Task: estimate the r²SCAN with spin–orbit coupling result for C8H20N2O2S (space group C2/c, No. 15).
Answer: VB spin splitting 0.00 meV, valence-band spin-splitting strength αv 0.00 eV Å, conduction band spin-splitting energy 0.00 meV and conduction-band spin-splitting coefficient α 0.00 eV Å